Simulation summary

Ba2TeF2 [I4/mmm, #139]; r²SCAN; formation energy: -3.36 eV per atom
PrMgGa3 [Cmcm]; GGA-PBEsol; energy to lift an f electron into the empty bands, in the Hubbard-I limit: 3.4 eV
gasparite-(La) (LaAsO4); HSE; calculated least direct gap: 6.47 eV
CuV5O12 [C2]; r2SCAN+U; largest atomic moment: 1.43 μB; magnetisation: 0.10 T; lead of parallel spins over the best other order: 2 meV per magnetic atom